Calculated properties

When the (100) surface of LiBeAs in P4/nmm (ending in LiBeAs over LiBeAs) is calculated with DFT (r2SCAN), the surface energy σ is 0.64 J/m².